methyl-terminated amorphous SiO2 with residual OH (2.8 Si-CH3 and 1.4 OH per nm²), a model of SiOCH, reaction C-H* + RuO4 → C-(RuO4·H)* at a full inhibitor layer of (dimethylamino)trimethylsilane (bound by SiMe3(NMe2) + H* → SiC3H9* + C2H7N; 0.7 per nm²), 1.45 nm² of surface per supercell by r2SCAN+rVV10 (remark: one patch of a glass that a learned potential made; the slab may have a lower form) → reacting H-O distance at the transition state 1.13 Å, reacting O-C distance at the transition state 2.30 Å, reacting C-H distance at the transition state 1.45 Å